First-principles data

MgCdZn₂O₄ (space group P-42m) by r2SCAN+D4 → m_e* 0.22 m₀
Pd₅Ag₂Cu (space group I4/mmm) by HSE06 hybrid DFT (remark: doubtful) → DOS within ~0.2 eV of E_F 0.473 states/eV per atom
pyrophyllite dehydroxylate (Al₂Si₄O₁₁), -1.5% uniaxial deformation along [010] by rVV10 → computed band gap 3.90 eV
CsRbGeBrCl3 (space group Imm2) by DFT (PBEsol) (remark: doubtful) → mean clamped-ion dielectric constant 4.806, static refractive index n(0) averaged over directions 2.192
Ta₂CuPdAl₂ (space group C2/m) by DFT-LDA → mean atomic volume 14.4 Å3/atom
Cs₂AgTaSe₄ (space group Fddd) by HSE06 hybrid DFT → m_e* 2.23 m₀
ScAlN₂ (space group I4₁/amd), 4 GPa by TM → computed minimum direct band gap 1.064 eV
Ba2CuZnAl2 (space group P-6m2) by PET-OMAD-S (machine-learned potential) → K_0 38 GPa
CdZn₃S₄ (space group R3m), 3 GPa by OFR2 → mean atomic volume 19.8 Å3/atom
Zn4NiAu (space group P4/mmm), on the lattice of Pt4NiAu by PBEsol+DMFT → maximum long-time d-shell magnetic moment in the paramagnetic phase 0.062 Bohr magnetons, maximum equal-time d-shell moment 0.894 Bohr magnetons, quasiparticle mass renormalisation 1.138
PtMn (space group R-3m) by DFT (PBEsol) (remark: not the ground state; doubtful; without LO-TO splitting) → highest Γ-point phonon frequency 311 cm-1
BaCaAg4Sn4 (space group Cmmm) by r2SCAN+SOC → computed band gap 0.00 eV